DFT results

Boltzmann equation in r2SCAN+rVV10 run on Ag2HgSnTe4 [I-42m] (remark: without scattering by electrons) finished: lattice thermal conductivity anisotropy ratio κ_max/κ_min at 300 K (BTE, r2SCAN) = 1.01, minimum principal component of κph(300 K) from the BTE at the r²SCAN level = 0.70 W/(m K), average κ_lat (r2SCAN+vdW, 300 K) = 0.707 W/(m K)
Boltzmann equation in r2SCAN run on LiGd2RuO6 [P2_1/c] (remark: without scattering by spins) finished: lattice thermal conductivity anisotropy ratio κ_max/κ_min at 300 K (BTE, r2SCAN) = 1.11, minimum principal component of κph(300 K) from the BTE at the r²SCAN level = 3.36 W/(m K), average lattice thermal conductivity at 300 K (r2SCAN) = 3.51 W/(m K)